Simulation summary

A vanadium substitutional on Si in orthorhombic Ba₂SiO₄ (Pnma, orthorhombic) (1 out of 4) was studied in r2SCAN+rVV10, where its substitution energy E_sub equals 2.14 eV.
Within PBEsol, Br substituting for Te (site 2 of 2) in PdTe2 (Pnma) (1 in 16) is found to have a substitution energy E_sub of 0.25 eV.
C substituting for B in YRh4B4 (P42/nmc) (1 in 16) was studied in r²SCAN, where its substitution energy E_sub equals 1.75 eV.
A Sc substitutional on Zr (8-fold site) in Zr₅NiSb₃ (P6₃/mcm, hexagonal) (1 out of 20) was studied in PET-OMAD-S (machine-learned potential), where its substitution energy E_sub equals -0.10 eV.
A Cu substitutional on Mn (15-fold site) in Mn₅Si₃ (P6₃/mcm, hexagonal) (1 out of 20) was studied in PET-OMat-S (machine-learned potential), where its substitution energy E_sub equals 0.69 eV.
Within PBEsol, a Zn substitutional on Mn (site 2 of 2) in Mn₃CuAl₄ (P4/mmm, tetragonal) (1 out of 12) is found to have a substitution energy E_sub of 0.57 eV.
Mn substituting for Rh in RhCo7 (Fm-3m) (1 in 4) was studied in PBEsol, where its substitution energy E_sub equals 0.16 eV.
Within r2SCAN+SOC, a Cu substitutional on Au in Y₃Ru₂Au (P4/mmm, tetragonal) (1 out of 4) is found to have a substitution energy E_sub of 1.43 eV.
An As substitutional on Ge (next to 3 Ge and 1 Si) in ordered Si₀.₅Ge₀.₅ (Cmc2₁, orthorhombic) (1 out of 18) was studied in PBEsol, where its substitution energy E_sub equals 0.30 eV.
A P substitutional on Si (site 3 of 4) in ordered Ge₀.₂₅Si₀.₇₅ (P4̄m2, tetragonal) (1 out of 24) was studied in r2SCAN+rVV10, where its substitution energy E_sub equals 0.26 eV.
A Pb substitutional on Ga in AgZn₂GaSe₄ (Pm, monoclinic) (1 out of 4) was studied in PBEsol, where its substitution energy E_sub equals 0.89 eV.
A Hg substitutional on Au in Pd₂NiAu (P4/mmm, tetragonal) (1 out of 8) was studied in AM05 (remark: doubtful: it includes the strain energy of another functional's geometry), where its substitution energy E_sub equals -0.79 eV.